First-principles data

r²SCAN gives magnesium at the silicon position (site 4 of 5) in 15R-SiC in R3m (substitution level 1/35) a total spin magnetic moment of the cell of 2 μB and a maximum local spin moment of 0.335 μB.
PBEsol predicts that S substituting for Te (next to 1 Ag and 3 Mn) in NaAgMnTe2 in P3m1 (1 in 12) (remark: not the ground state) has a total spin magnetic moment of the cell of 30 μB and a maximum local spin moment of 4.302 μB.
r²SCAN gives Cr substituting for V in Ca3VN3 in Cmcm (1 in 4) a total spin magnetic moment of the cell of 1 μB and a maximum local spin moment of 0.767 μB.
r²SCAN gives gold at the cadmium position in chalcopyrite CdSiAs2 (substitution level 1/10) a total spin magnetic moment of the cell of 0.926 μB and a maximum local spin moment of 0.142 μB.
r2SCAN+rVV10 gives neutral carbon in an interstitial position in Ni7Si in Fm-3m (supercell size: 32 atoms) (remark: doubtful) a total spin magnetic moment of the cell of 12.22 μB.
mTASK predicts that a neutral Br vacancy in AcOBr in P4/nmm (24-atom cell) has a total spin magnetic moment of the cell of 0.999 μB and a maximum local spin moment of 0.031 μB.
vdW-DF2 predicts that aluminum at the zinc position (site 2 of 2) in Zn2CdS3 in P63mc (substitution level 1/16) (remark: doubtful) has a total spin magnetic moment of the cell of 0.004 μB and a maximum local spin moment of 0.000 μB.
r2SCAN+rVV10 gives Nb substituting for Ge in α-GeSe in Pnma (12.5% Nb) (remark: doubtful: the moment doesn't fit the electron count, so bands are partly filled on this k-mesh) a total spin magnetic moment of the cell of 0.759 μB and a maximum local spin moment of 0.551 μB.
PBEsol gives Cl substituting for O in Ba2RuInO6 in Fm-3m (1 in 18) (remark: not the ground state) a total spin magnetic moment of the cell of 8 μB and a maximum local spin moment of 1.504 μB.
r²SCAN predicts that a neutral silver-on-lithium antisite in AgSr2LiO4 in P4/mmm (supercell size: 32 atoms) (remark: doubtful) has a total spin magnetic moment of the cell of 0.222 μB and a maximum local spin moment of 0.078 μB.
PBEsol predicts that a neutral gallium vacancy (5-fold site) in Ga2In3Sc3N8 in Cm (supercell size: 48 atoms) (remark: doubtful: the moment doesn't fit the electron count, so bands are partly filled on this k-mesh) has a total spin magnetic moment of the cell of 1.6 μB and a maximum local spin moment of 0.176 μB.
LDA gives lead at the indium position in Al4GaIn2P7 in Imm2 (substitution level 1/4) (remark: doubtful) a total spin magnetic moment of the cell of 0.248 μB and a maximum local spin moment of 0.030 μB.
r²SCAN gives antimony at the sulfur position (site 1 of 3) in SrPS3 in P21/c (substitution level 1/24) a total spin magnetic moment of the cell of 1 μB and a maximum local spin moment of 0.282 μB.
r2SCAN+D3(BJ) gives P substituting for O in CsRbSn2O3 in R-3m (1 in 12) (remark: doubtful) a total spin magnetic moment of the cell of 0.333 μB and a maximum local spin moment of 0.155 μB.
AM05+U+SOC gives Rh substituting for Ta in M'-YTaO4 in P2/c (1 in 4) a total spin magnetic moment of the cell of 1.962 μB, a maximum local spin moment of 0.936 μB and a maximum absolute local orbital moment of 0.095 μB.
PBEsol gives selenium at the arsenic position in AlNa3As2 in Ibam (substitution level 1/16) (remark: doubtful) a total spin magnetic moment of the cell of 0.249 μB and a maximum local spin moment of 0.015 μB.